Calculated properties

Sn<sub>2</sub>HfSiO<sub>8</sub> in I-4m2, Ge<sub>Si</sub>, substituted fraction x = 1/4 / PET-OMat-S (machine-learned potential) / substitution energy 3.23 eV